Simulation summary

[PBEsol] Bi2Zr6O15 (P-1): magnetization M = 0.00 μ_B/atom
[r2SCAN] K2Cu7ZnS6 (Cmm2): magnetization M = 0.00 μ_B/atom
[r2SCAN] Sr12Al14O32Te (I-4): magnetization M = 0.00 μ_B/atom
[PBEsol] Ba2La5As2Se3S2 (I4/mmm): magnetization M = 0.00 μ_B/atom
[r2SCAN+rVV10] (As2H4)(H2S)6(As4S4)4 (P1): magnetization M = 0.00 μ_B/atom
[r2SCAN+rVV10] Hg3ZnTe4 (I-42m): magnetization M = 0.00 μ_B/atom
[r2SCAN+U] Mg4Ti7O13(BO3) (P1) (remark: the magnetic order is undecided): magnetization M = 0.11 μ_B/atom
[r2SCAN+rVV10] Na2NbSe2 (R3m): magnetization M = 0.00 μ_B/atom
[r2SCANh] Sc2Hf3Co3Cu2Ge2Sb3 (R3m): magnetization M = 0.00 μ_B/atom
[r2SCAN] Mn7Si2B6 (Cmmm) (remark: the magnetic order is undecided): magnetization M = 0.71 μ_B/atom
[r2SCAN+rVV10] lead metaniobate (C2/c): magnetization M = 0.00 μ_B/atom
[LDA] Zn24S23 (Pm): magnetization M = 0.00 μ_B/atom
[r2SCAN] Ti2Bi2N (P-3m1): magnetization M = 0.00 μ_B/atom
[HSE06] La5Nd3O12 (I2_13) (remark: 4f moments left out): magnetization M = 0.00 μ_B/atom
[r2SCAN] lithium chromate (Fd-3m): magnetization M = 0.00 μ_B/atom
[r2SCAN] Cs2Zn3Te2S2 (Ima2): magnetization M = 0.00 μ_B/atom
[r2SCAN] MgZr3N (Pm-3m): magnetization M = 0.00 μ_B/atom
[r2SCAN] HfPt2CdAs2 (I-42d): magnetization M = 0.00 μ_B/atom
[r2SCAN] barium aluminate (P-31m): magnetization M = 0.00 μ_B/atom
[r2SCAN+rVV10] thallium hexafluoroantimonate (R-3): magnetization M = 0.00 μ_B/atom
[r2SCAN+rVV10] NaTi6B10Sb2 (P-3m1): magnetization M = 0.00 μ_B/atom
[r2SCAN+rVV10] BaLaTe2 (R-3m): magnetization M = 0.00 μ_B/atom
[r2SCAN] beta-tin tungstate: magnetization M = 0.00 μ_B/atom
[HSE06] NaBa5GeBiO2 (Pnnm): magnetization M = 0.00 μ_B/atom